## bare Ru(0001), ordered monolayer of the phosphonic acid C12H24F3O3P (R-PO(OH)2 → RPO3H* + ½ H2, R = 12,12,12-trifluorododecyl), 3.17 molecules per nm², 1 per cell
r2SCAN+rVV10 on rev-vdW-DF2 geometries results
remark: not checked against measurements
reaction energy per molecule (from the uncoated surface and the gas, negative if favourable): -3.24 eV
work function of the uncoated surface: 5.17 eV

## NH$_{2}$/NH-terminated amorphous Si$_{3}$N$_{4}$ (4.3 NH$_{2}$/nm², 4.3 NH/nm²), reaction [C11H19O2]* + RuO4 → [C11H19O2]O2RuO2* at a full inhibitor layer of 2,2,6,6-tetramethyl-3,5-heptanedione (enol) (bound by Hthd + NH2* → C11H19O2* + NH3; 1.7 per nm²), 1.16 nm² surface unit cell, gas-phase pressure of 10 Pa
transition-state theory on rev-vdW-DF2//r2SCAN+rVV10 results
remark: not checked against measurements; its edge-sharing tetrahedra may be unusually reactive; its electronic state is in doubt; one patch of a glass that a learned potential made; the product can fall back, so it assumes a further step that takes 1 s; the slab has a lower form; with estimated vibrations
log10 of the net rate per site in s⁻¹, ignoring competing reactions (150 °C): -9.5
log10 of the net rate per site in s⁻¹, ignoring competing reactions (250 °C): -10.2
log10 of the net rate per site in s⁻¹, ignoring competing reactions (350 °C): -10.7

## Mo(110)-(2×1) with 0.5 ML of O in threefold hollow sites, C atom (in C8H8O2Ru; bonded to O and Ru) of reacted tricarbonyl(1,3-cyclohexadiene)ruthenium (split into C8H8O2Ru (on Mo and O) and CO (on Mo)), at a coverage of 0.89/nm²
r2SCAN ΔSCF on r2SCAN+rVV10 geometries results
remark: not checked against measurements; other products may be lower
core-level C 1s binding-energy shift (relative to C bonded to O and Ru in gaseous Ru(chd)(CO)3, after adding the adsorbate-free surface's work function): -2.08 eV
initial-state part of the C 1s shift (relative to C bonded to O and Ru in gaseous Ru(chd)(CO)3, after adding the adsorbate-free surface's work function): 0.26 eV
final-state (screening) part of the C 1s shift (relative to C bonded to O and Ru in gaseous Ru(chd)(CO)3, after adding the adsorbate-free surface's work function): -2.34 eV

## HfSiO$_{4}$ glass, one Ar atom, single-cell bottleneck in a ring containing 2 hafnium, 6 silicon and 8 oxygen atoms, center-to-nearest-atom distance 1.48 Å in the pristine glass, closest approach 2.48 Å between Ar and O
transition-state theory on r2SCAN+rVV10 results
remark: not checked against measurements; a learned potential made the glass; bonds of the glass change; uncertain by an order of magnitude or more; a real film may be far more permeable
log10 of the permeability in mol/(m s Pa) (that cell's, dilute gas, 25 °C): -37.1
log10 of the permeability in mol/(m s Pa) (that cell's, dilute gas, 200 °C): -28.5
log10 of the permeability in mol/(m s Pa) (that cell's, dilute gas, 400 °C): -24.2
log10 of the permeability in mol/(m s Pa) (that cell's, dilute gas, 900 °C): -19.7